Calculated properties

formula	case	theory	remark	result
Zn diffusion along the coincidence-site-lattice interface between Cu(111) and O-terminated α-quartz SiO$_{2}$(0001)	4:1 supercell match, relative rotation 0°, with the strain (2.8% and 2.8%) applied to SiO$_{2}$	PBEsol	the same calculation in r2SCAN missed its lab check; an idealized interface; may depend on the cell's width	diffusion barrier of the Zn interstitial or interstitialcy along [$\bar{1}$01] 0.63 eV; diffusion barrier of the Zn interstitial or interstitialcy along [1$\bar{2}$1] 0.63 eV
non-crystalline In-Ga oxide of metal composition In:Ga = 1:2	11 O atoms (those within 4 Å of the defect) at an O vacancy (charge 0; the missing O was bonded to 3 Ga; nearest metals Ga at 1.4 Å, Ga at 1.6 Å, Ga at 2.3 Å, In at 3.2 Å and In at 3.7 Å)	r2SCAN	not checked against measurements; a learned potential made the glass; includes a lasting rearrangement of the glass	mean initial-state ΔE$_{B}$(O 1s) relative to the same atoms with no defect -0.01 eV
gaseous Ge(allyl)2	name: bis(allyl)germanium	binary-encounter-Bethe (BEB) theory on G0W0 levels//ωB97X-D3(BJ)	not checked against measurements	total electron-impact ionization cross section Q$_{ion}$(10 eV) 0.742 Å²; total electron-impact ionization cross section Q$_{ion}$(12 eV) 2.04 Å²; total electron-impact ionization cross section Q$_{ion}$(15 eV) 4.45 Å²; total electron-impact ionization cross section Q$_{ion}$(20 eV) 9.07 Å²; total electron-impact ionization cross section Q$_{ion}$(30 eV) 15.4 Å²; total electron-impact ionization cross section Q$_{ion}$(50 eV) 20.0 Å²
parallel-plate capacitor of wurtzite-type AlN(0001) with both Nb(111) plates grounded	thickness 8 cation planes, bcc-Nb strained in plane to the ferroelectric, atomically sharp interfaces, monodomain	RPBE on r²SCAN+rVV10 geometries	not checked against measurements; an electrode reconstructed	E$_{z}$ in the film (+z along the out-of-plane polarization) 1.2 MV/cm
amorphous Si$_{2}$N$_{2}$O with surface concentrations [NH$_{2}$] = 1.7 nm⁻², [OH] = 3.4 nm⁻² and [NH] = 3.4 nm⁻²	etch step (*NH)(*O)SiF2 + HCl(g) → (*NH)SiClF2 + *OH (HCl breaking the Si-O back bond; once the site has reacted with 1 HF), at the Si whose 1.62 Å bond ruptures, initially bound to F at 1.58 and 1.60 Å, O at 1.62 Å and N at 1.68 Å, lateral cell area 1.18 nm²	rev-vdW-DF2//r²SCAN+rVV10	not checked against measurements; a proton is already shared or passed in the adsorbed state; one patch of a glass that a learned potential made; one site of one small amorphous model; the surface is metastable, as it has a lower form	adsorption energy E$_{ads}$ before reaction (negative = exothermic) -0.89 eV
amorphous CaMgSi2O6	reaction Si-O + NH3 → Si-NH2 + H-O of one molecule with one Si-O bond, at one 1.65 Å bond picked for a low product, with the attacked Si bonded to 4 O, and the leaving O to 1 Si and 2 Mg at angles of 113° and 125° to the bond, at the transition state	r²SCAN+rVV10	a learned potential made the glass	net Bader charge of the silicon atom under attack 3.19 e; Bader effective charge of the departing O atom -1.52 e; partial charge (Bader) on the molecule's N -1.55 e; net Bader charge on the transferring H 0.53 e
GeSe with an amorphous structure	reaction Ge-Ge + H2 → Ge-H + H-Ge of one molecule with one Ge-Ge bond, at one 2.5 Å bond picked for a low product, with the attacked Ge bonded to 3 Se and 1 Ge, and the leaving Ge to 4 Ge at angles of 82°, 107° and 112° to the bond, with the molecule beside it, before it reacts	r²SCAN+rVV10	a learned potential made the glass	net Bader charge of the germanium atom under attack 0.72 e; Bader effective charge of the departing Ge atom 0.08 e; Bader charge on the attacking H atom of the molecule -0.02 e; net Bader charge on the transferring H -0.04 e
reaction of HF with WO$_{2}$(OH)–OWO$_{2}$OH (model compound for WO$_{3}$) that cleaves the W–O linkage in aqueous solution	explicit solvation by 3 further H2O, 1 mol dm⁻³ etchant, mechanism in which the metal first coordinates the new ligand	DLPNO-CCSD(T)/CBS//B3LYP-D4 plus ωB97M-V/SMD solvation	this method missed its lab check; the change with temperature is unreliable; the metal has fewer neighbors than in many solids, so may react far more easily than its film; the metal may hold too few waters; ωB97M-V's barriers on metals are below measured ones; forms with a further bridge, which can be much lower, were left out	per-bond log10 TST rate (rate in s⁻¹) for 1 M etchant at T = 80 °C 3.3
rock-salt magnesia	complex formed by a substitutional Ti impurity at the Mg site and a substitutional Ga impurity at the Mg site, charge 0, spin 1/2, about C2v symmetry, nucleus: Mg with 6 O at 2.01 to 2.12 Å, 5.0 Å from the atom with the most spin, mean of 2 alike	HSE06	this charge is never the stable one; the isotropic part lacks core polarization	principal value of A(²⁵Mg) with the lowest magnitude 0.79 MHz; intermediate-magnitude principal value of the ²⁵Mg hyperfine tensor 0.88 MHz; magnesium-25 hyperfine interaction along the principal axis of strongest coupling 0.96 MHz
non-crystalline Ga-Zn oxide of metal composition Ga:Zn = 1:5	O atom (bonded to 1 Ga and 3 Zn at 1.92 to 2.26 Å), pristine, quenched model 6	r2SCAN	such values missed their lab check; a learned potential made the glass	¹⁷O quadrupole coupling C_Q (eQV_zz/h) 5.68 MHz; quadrupolar asymmetry parameter η$_{Q}$ 0.37
oxygen interstitial close to the amorphous ZrO$_{2}$/amorphous Al$_{2}$O$_{3}$ interface	4.4 Å from interface 2 on the a-ZrO$_{2}$ side, q = +2: 2 O + 1 Zr neighbours, q = -2: 3 Zr neighbours	TASK	one site in one model; a metastable level in HSE06; the same calculation in HSE06 missed its lab check	thermodynamic charge-state transition energy (0/-1) measured from the valence band top of amorphous ZrO$_{2}$ 1.20 eV
amorphous InGaZnO_x (In/Ga/Zn molar ratio 1/3/2)	O atom (bonded to 1 In, 2 Ga and 1 Zn; 3.58 Å from the defect) at interstitial H (charge +1; as a hydroxyl; nearest metals Ga at 2.5 Å, Ga at 2.5 Å, Ga at 3.3 Å, Zn at 3.4 Å and Ga at 3.5 Å)	LAK on r²SCAN geometries	such values missed their lab check; a learned potential made the glass	¹⁷O quadrupole coupling C_Q (eQV_zz/h) 2.97 MHz
monoclinic gallium(III) oxide	complex formed by a substitutional Mg impurity at the Ga site and a substitutional In impurity at the Ga site, charge +1, spin 1, on the Ga site with 6 O at a mean 2.00 Å and the Ga site with 6 O at a mean 2.00 Å, about C1 symmetry, nucleus: Ga with 6 O at 1.93 to 2.10 Å, 4.93 Å from the atom with the most spin	HSE06	the isotropic part lacks core polarization	isotropic hf interaction constant a of ⁶⁹Ga -20.4 MHz; Ga-69 dipolar hyperfine constant A$_{dip}$ (A∥ = A$_{iso}$ + 2A_dip) 0.21 MHz
rs-AlN with 25 cation% Mg and 25 cation% Hf	fully relaxed Al$_{24}$Mg$_{12}$Hf$_{12}$N$_{48}$ supercell, one special quasi-random structure	HSE06 on r²SCAN+rVV10 geometries	the same calculation in r2SCAN+rVV10 missed its lab check	total energy relative to the wurtzite structure 105.7 meV per formula unit
breaking by HF$_{2}$⁻ in the presence of NH$_{4}$⁺, in water, of the Si-Si bond of an edge SiH(OH)-Si on a ten-atom silicon cage capped with H (a (100)-face cluster model of silicon)	associative reaction path, 1 M etchant as a preformed complex, 3 added explicit waters	ωB97M-V/C-PCM//B3LYP-D4	this method missed its lab check	Gibbs free energy of activation ΔG‡ at 25 °C for the greatest climb from the reactants or any previously reached minimum 65.5 kJ mol⁻¹; log10 of the Eyring rate constant per bond (s⁻¹) at 25 °C and 1 M preassociated etchant 1.3
N$_{2}$O(ads) → N$_{2}$(ads) + O(ads) on Mo(110) at a PhEt precoverage of 1.7 nm⁻²	1.75 nm² cell, PhEt: ethylbenzene	harmonic transition-state theory on optB88-vdW//rev-vdW-DF2	the same calculation in rev-vdW-DF2 missed its lab check on clean surfaces' barriers; it may split as it lands; the layer rearranges into a higher form than its reference, and a lower one may exist; the search may have missed a lower arrangement of the layer; no saddle was found on the path	log₁₀ of the forward rate constant k$_{f}$ (s⁻¹) at 200 °C 11.6; log₁₀ of the forward rate constant k$_{f}$ (s⁻¹) at 300 °C 12.0; log₁₀ of the forward rate constant k$_{f}$ (s⁻¹) at 400 °C 12.2